* AsInS4 (P2/m): r2SCAN+rVV10 net spin moment 0.00 Bohr magnetons per atom
* Hf2N2S (Immm): an optimally tuned hybrid with spin-orbit coupling computed E_gap 3.17 eV
* BiInO8Ta2 (P2/c): r2SCAN+rVV10 mean atomic volume 12.6 Å³/atom
* Ti4C3N (R-3m): r²SCAN mean atomic volume 10.0 Å³/atom
* Al2VZn (I4/mmm): r²SCAN shear modulus G 89 GPa, Young's modulus (Y) 215 GPa
* Ir2LaZn4 (P4_2/mnm): r²SCAN mean atomic volume 17.2 Å³/atom
* Sr3Zn3Al (Cmcm): r²SCAN bulk modulus B 35 GPa
* La2O2Te (I4/mmm): r²SCAN net spin moment 0.00 Bohr magnetons per atom